r²SCAN+U run on monoclinic Nd2ScCrO6 (P2_1/c) finished: Vzz(Sc) = -0.44 ×10²¹ V/m², asymmetry parameter of the electric field gradient at Sc = 0.76, absolute value of the nuclear quadrupole coupling constant of scandium = 2.35 MHz, Sc NQR frequency ν_NQR (highest line) = 0.473 MHz, Vzz(Cr) = 0.66 ×10²¹ V/m², asymmetry parameter of the electric field gradient at Cr = 0.42